Crystal & Symmetry & System & Theory & Remark & Result \\
\hline
low-density amorphous InGaZnO$_4$ (5.53 g/cm³) & - & Zn atom (neighbours O at 1.88, 2.01, 2.02 and 2.06 Å; nearest metal Ga at 2.81 Å), melt-quench model no. 4, without defects & LAK ΔSCF on r2SCAN geometries & not checked against measurements; a learned potential made the glass & core-level Zn 2p binding-energy shift (relative to its element's mean in the defect-free film) 0.00 eV \\
clean ruthenium (0001) surface & - & ordered monolayer of the thiol C11H24S (R-SH → RS* + ½ H2, R = undecyl) & optB88-vdW on rev-vdW-DF2 geometries & this kind of calculation missed its lab check & packing density with the lowest energy per molecule (out of 3.97, 4.54 and 5.29) 3.97 molecules/nm² \\
alpha-Al2O3 & R-3c & Zr on Al's site, charge 0, spin 1/2, about C1 symmetry, nucleus: Al with 6 O at 1.84 to 2.01 Å, 3.5 Å from the atom with the most spin & DD-PBE0 on HSE06 geometries & the isotropic part lacks core polarization & isotropic ²⁷Al hyperfine coupling a 23.7 MHz; axial ²⁷Al hyperfine coupling b (A∥ = a + 2b) 1.39 MHz \\
amorphous indium gallium zinc oxide with an atomic ratio of In:Ga:Zn = 5:1:6 & - & Zn atom (bonded to 4 O; 3.78 Å from the defect) at interstitial H (charge -1; as a hydroxyl; nearest metals Zn at 2.3 Å, In at 2.6 Å, In at 2.8 Å, Zn at 2.9 Å and In at 2.9 Å) & DFT (r2SCAN) & such values missed their lab check; a learned potential made the glass; it may ionize in a larger cell; metals trap two of the electrons, and in HSE06 such forms are almost never as stable as charge +1; the sign means little, as η is near 1 & quadrupole coupling C_Q of ⁶⁷Zn 12.0 MHz; field-gradient asymmetry η 0.95 \\
surface-bound Al(C$_2$H$_5$)$_2$I on aluminum-terminated Al$_3$Ti(110) & - & - & optB88-vdW//rev-vdW-DF2 & the same calculation in rev-vdW-DF2 missed its lab check; some starts fell apart, so it may be short-lived & adsorption energy (negative if bound) -1.40 eV; formation energy (against Al(s), CH4(g), HI(g) and H2(g)) 0.22 eV \\
clean TiO$_2$(110) (rutile) & - & etch step CH2F2(g) → CH2F (on 1 O and 1 Ti) + F (on 1 Ti) (CH2F2 breaking its C-F bond), cell area 1.15 nm² & RPBE//r2SCAN+rVV10 & not checked against measurements; sensitive to the slab's thickness & adsorption energy before reaction (negative if bound) 0.14 eV; reaction energy (from the separated reactants to the product) -0.87 eV \\
polar orthorhombic (Pca21) ZrO2 with Y on 6.25% of the cation sites and Ta on 6.25% of the cation sites & - & clamped to the polar phase's (001) plane at 0% biaxial strain, in its own lowest orientation, one quasi-random Zr28Y2Ta2O64 cell & r2SCAN+rVV10 & not checked against measurements & energy relative to the polar Pca21 film 0.0 meV per formula unit \\
polar orthorhombic (Pca21) Hf0.5Zr0.5O2 with Ga on 12.5% of the cation sites and compensating vacancies on 3.12% of the O sites & - & (001) film at 0% biaxial strain, one quasi-random Hf14Zr14Ga4O62 cell & r2SCAN+rVV10 & - & effective coordination number of Ga 5.1; mean bond length of Ga 1.960 Å; effective coordination number of Hf 6.4; mean bond length of Hf 2.116 Å; effective coordination number of Zr 6.4; mean bond length of Zr 2.130 Å \\